First-principles data

tetragonal CsIF (110) surface (space group I4/mmm, #139), 12.3 Å thick film by mBEEF -> ionization potential 5.7 eV
rhombohedral AcCuF6 (11-20) surface (space group R-3m, #166), 7.1 Å thick film by vdW-DF2 -> ionization potential 9.1 eV
Mg2SeI2, antimony-on-selenium substitution (Sb_Se) in a sheet, 1 out of 7 by vdW-DF2 -> ionization potential 5.8 eV
Cs2AgCuBr6 (space group I4/mmm), (100) surface, 7.4 Å film by HSE06 hybrid DFT -> ionization potential 7.0 eV
In4S5Br, two-dimensional structure, distant dopant pair by WC (remark: doubtful) -> ionization potential 4.6 eV
hexagonal Sc2CS (11-20) surface (space group P6_3/mmc, #194), 6.8 Å thick film by r2SCAN+rVV10 -> ionization potential 4.2 eV
rhombohedral TiP2S6 (space group R3, #146), two-dimensional structure, number of layers: 1 by rVV10 -> ionization potential 6.5 eV
monoclinic ordered In0.25Al0.75As0.25Sb0.75 (010) surface (space group Cm, #8), 4.3 Å thick film by optPBE-vdW -> ionization potential 5.3 eV
tetragonal SrBe2P2 (101) surface (space group I4/mmm, #139), 10.5 Å thick film by DFT-LDA -> ionization potential 5.0 eV
orthorhombic SrSnS2 (110) surface (space group Pmn2_1, #31), 11.7 Å thick film by MS-B86bl -> ionization potential 2.9 eV
monoclinic In3GaNAs3 (010) surface (space group Cm, #8), 6.0 Å thick film by DFT (PBEsol) -> ionization potential 5.0 eV
Cu2ZnSiSSe3 (space group Cm), (010) surface, 11.5 Å film by r2SCAN+rVV10 -> ionization potential 5.5 eV
trigonal SrMg2F6 (11-20) surface (space group P-31m, #162), 5.2 Å thick film by DFT (PBEsol) -> ionization potential 8.4 eV
Pt3TeS4Se, two-dimensional structure by DFT (PBEsol) (remark: doubtful) -> ionization potential 5.4 eV
RbTlS (space group C2/m), (110) surface, 8.4 Å film by HISS -> ionization potential 4.0 eV
CsPbCl2Br (space group P4/mbm), (100) surface, 7.7 Å film by HSE06 hybrid DFT -> ionization potential 6.5 eV
tetragonal Ag5F4Br (100) surface (space group I4/m, #87), 11.7 Å thick film by HSEsol -> ionization potential 6.3 eV
orthorhombic Ag3PTe4 (100) surface (space group Pmn2_1, #31), 4.3 Å thick film by DFT (PBEsol) -> ionization potential 4.7 eV
cubic Cs2ThCl6 (111) surface (space group Fm-3m, #225), 6.2 Å thick film by HSEsol -> ionization potential 8.0 eV
monoclinic PbSnSSe (010) surface (space group Cm, #8), 8.5 Å thick film by DFT-LDA -> ionization potential 5.2 eV
KNa2P, (110) film, about 8 Å thick (on the ordered crystal's own axes), with Li for the outermost Na by TASK -> ionization potential 2.8 eV
tetragonal ordered SrS0.2Se0.8 (100) surface (space group I4/mmm, #139), 8.7 Å thick film by DFT-LDA -> ionization potential 4.4 eV
monoclinic RbAuSeS2 (010) surface (space group C2/c, #15), 12.4 Å thick film by sX-LDA -> ionization potential 5.0 eV
monoclinic ZrPtSSe3 (space group Pm, #6), two-dimensional structure, N = 3 layers by r2SCAN+D3(BJ)-ATM (remark: doubtful) -> ionization potential 5.3 eV
tetragonal ordered Mg0.5Zn0.5O (100) surface (space group P-4m2, #115), 11.3 Å thick film by HISS -> ionization potential 7.1 eV
tetragonal Sr2MnO3F (100) surface (space group P4/nmm, #129), 9.5 Å thick film by HSE12s (remark: not the ground state) -> ionization potential 4.0 eV
BiSbSe3, two-dimensional structure by r2SCAN+D3(BJ) (remark: doubtful) -> ionization potential 5.8 eV
monoclinic BaTiS4 (001) surface (space group C2/c, #15), 5.6 Å thick film by r2SCAN meta-GGA -> ionization potential 5.4 eV
Li5CuO4, thin film exposing the (100) face, thickness: approx. 10 Å, indexing: ordered cell by rev-vdW-DF2 -> ionization potential 4.5 eV
rhombohedral ordered LaP0.5As0.5 (11-20) surface (space group R-3m, #166), 8.5 Å thick film by LDA+SOC -> ionization potential 3.7 eV
rhombohedral Ta2RuNiSi2 (11-20) surface (space group R3m, #160), 8.1 Å thick film by DFT (PBEsol) -> ionization potential 4.2 eV
orthorhombic BiInSe3 (100) surface (space group Pnma, #62), 4.9 Å thick film by DFT (PBEsol) -> ionization potential 5.5 eV